Formula, Space group, Case, Functional, Surface energy [J/m²]
(001)-oriented tetragonal KAcRh4As4 surface, "P4/mmm, tetragonal", -, r2SCAN+rVV10, 0.51
(100)-oriented cubic ZrTeSe surface, "F-43m, cubic", -, r2SCAN+rVV10, 0.52
(021)-oriented orthorhombic LuSeF surface, "Cmcm, orthorhombic", -, r2SCAN+rVV10, 0.66
(001)-oriented orthorhombic La2AuSi surface, "Amm2, orthorhombic", -, r2SCAN, 0.66
(110)-oriented cubic KAcPb2 surface, "Fm-3m, cubic", -, r2SCAN+rVV10, 0.47
(011)-oriented orthorhombic CrIr surface, "Pmma, orthorhombic", non-spin-polarized, PBE, 2.78
(101)-oriented monoclinic K3Cu4Se4 surface, "P2/m, monoclinic", -, PBE, 0.23
(041)-oriented orthorhombic NbP2 surface, "Cmc2_1, orthorhombic", -, r2SCAN, 1.47
(001)-oriented orthorhombic NaIn2Cl3 surface, "Cmmm, orthorhombic", -, r2SCAN+rVV10, 0.20
UO2Br2, R-3m, (0001) surface, r2SCAN+rVV10, 0.15
(001)-oriented tetragonal SrRe2P2 surface, "I4/mmm, tetragonal", -, r2SCAN, 0.78
(0001)-oriented trigonal AlGeSe surface, "P-3m1, trigonal", -, r2SCAN+D4, 0.10